DFT results

Task: estimate the r²SCAN result for an O atom (bonded to 2 In, 1 Ga and 1 Zn; 3.91 Å from the defect) at an O vacancy (charge 0; the missing O was bonded to 1 In, 1 Ga and 2 Zn; nearest metals Zn at 1.4 Å, Zn at 1.7 Å, In at 2.3 Å, Ga at 2.7 Å and Ga at 3.1 Å) in InGaZnO₄ (amorphous, quench rate = 3 K/ps) (remark: such values missed their lab check; a learned potential made the glass; includes a lasting rearrangement of the glass).
Answer: quadrupole coupling C_Q of ¹⁷O -1.79 MHz and field-gradient asymmetry η 0.17